Calculated properties

[DFT-HSE06] RbNaS(100) surface in P4/nmm, 7.0 Å thick film: computed direct band gap = 2.582 eV
[DFT-PBEsol] GaB₄P₄Sb in Imm2: density of states N(E) averaged over approximately EF ± 0.4 eV = 0.055 states/eV per atom
[rev-vdW-DF2] HfTi2Te6 in P-31m: density of states N(E) averaged over approximately EF ± 0.4 eV = 0.515 states/eV per atom, mixing energy relative to TiTe₂ and HfTe₂ in the P3̄m1 structure = 9.210 meV per atom
[HISS] LaPt₂Ge(100) surface in Pnma, 3.8 Å thick film: computed VBM–CBM gap = 0.00 eV
[DFT-PBEsol] Cd₃ZnTe₃Se in Cm: G_VRH = 16.85 GPa, Young's modulus (Voigt–Reuss–Hill average) = 45.12 GPa, largest normal-mode wavenumber at the simulation cell's Brillouin-zone center = 196.9 cm-1, mixing energy relative to Cd₃ZnTe₄ and Cd₃ZnSe₄ in the I4̄2m structure = 7.179 meV per atom, Poisson's ratio from the Hill-averaged bulk and shear moduli = 0.339, polycrystalline longitudinal elastic wave velocity vl = 3.442 km s⁻¹
[DFT-r2SCAN] Au₆Cu₇(101̄1) surface in R3̄m, 12.6 Å thick film: work function = 4.72 eV
[r²SCAN+D3(BJ)] K₂SCl₆ in C2/m (remark: doubtful: it includes the strain energy of another functional's geometry): ΔHf = -1.23 eV atom⁻¹
[MACE-MPA-0 (machine-learned potential)] Hf₃Nb₃Sn₂ in R3̄: mean atomic volume = 20.1 Å³ per atom
[DFT-PBEsol] MgHgSe₂ in P2₁/m, neutral mercury self-interstitial (Hgᵢ), periodic cell with 32 atoms: computed largest energy gap near the Fermi level = 0.249 eV, computed E_LUMO − E_HOMO = 0.249 eV
[r²SCAN+rVV10] CoTe in P4/nmm, two-dimensional crystal, 2-layer: nearest-neighbor distance averaged over all atoms = 2.454 angstrom, height difference Δz between the highest and lowest atoms = 9.271 angstrom, average layer-to-layer distance = 6.048 angstrom
[DFT-HSE06] SrNi₂Si₂ in I4/mmm: density of states N(E) averaged over approximately EF ± 0.2 eV = 0.450 states/eV per atom
[DFT-HSE06] CdCoC₂O₆ in R3̄: computed E_LUMO − E_HOMO = 4.342 eV, highest spin moment of any atom = 2.712 μ_B